Computed values

HSE06 gives triclinic Na3LiFe4S8 [P1, No. 1] a net magnetization of 0.00 μ_B/atom. HSE06@PBE gives a 2D form of CaSnO2 (+0.8% equibiaxial in-plane strain) a calculated bandgap energy of 2.64 eV. rev-vdW-DF2 gives monoclinic SbB5N6 [Cm, No. 8] a density of 3.166 g/cm³, an average nearest-neighbor distance of 1.507 angstrom, an a of 4.475 angstrom, a b of 7.756 angstrom, a unit cell dimension c of 8.014 angstrom and a cell angle beta (conventional cell) of 101.5 °. PBE+D3 predicts that alpha-Mg3Bi2 has a cell volume per atom of 27.6 Å^3/atom. PBEsol gives hexagonal RuGe [P6_3/mmc, No. 194] an E − E(P213) of 598.6 meV per atom. PBEsol gives trigonal Cd3HgS3Se [P3m1, No. 156] a cell volume per atom of 25.7 Å^3/atom. SevenNet-l3i5+D3(BJ) (machine-learned potential) predicts that trigonal ZrSnSSe3 [P3m1, No. 156] (biaxially strained by -1.2% in the (0001) plane) has a strain energy per atom of 2.808 meV per atom and a mean in-plane stress σ_∥ (positive = tensile) of -1.536 GPa. PBE gives goethite (HFeO2) [Pnma] (+1.5% biaxial strain in the (001) plane, other dimensions held) (remark: not the ground state) a net magnetization of 1.15 μ_B/atom. PBE+D3(BJ) gives trigonal ZrSe2 [P-3m1, No. 164] (remark: without LO-TO splitting) a maximum zone-center phonon frequency (no LO-TO splitting) of 250 1/cm. PBEsol gives HfTiSn2O8 [P3m1] (+0.5% uniaxial strain along [0001]) an orientationally averaged effective hole mass (harmonic average) of 3.001 m0, a strain energy per atom of 0.119 meV per atom and a σ_uniaxial (tensile > 0) of 0.272 GPa. GW (G0W0 from PBE) predicts that B2NP [R3m] (+1.5% biaxial strain in the (0001) plane, other dimensions held) has a calculated lowest direct bandgap of 2.292 eV. r²SCAN+D4 gives Cu2O [Pn-3m] (+1.5% shear strain between [001] and [110]) an effective mass of electrons of 0.90 m0. When unstrained Cu2O (Pn-3m) is measured, the electron mass is 0.96 m_e.